Calculated properties

Ba6EuCl2F12 (P-6) | HSE06 hybrid DFT | theoretical least direct gap: 3.36 eV
manganese(III) fluoride (MnF3) (P321) | r2SCAN+U | mean Bader basin volume (Mn): 7.6 Å³ | mean Bader basin volume (F): 13.1 Å³
BiCoPdO6 (P-31c) | r2SCAN+U | colour CIELAB (L*): 56 | colour CIELAB (a*): 0.00 | colour CIELAB (b*): -6 | colour CIELAB (C*): 6
Tl2CdSe4 (I-4) | r2SCAN+rVV10 | electron density of states mass: 0.079 m_e | effective density of conduction states at 300 K: 5.6e+17 per cm³ | distance to the next conduction band: 1.36 eV | hole mass: 0.60 m_e | hole density of states mass: 1.3 m_e | effective density of valence states at 300 K: 3.7e+19 per cm³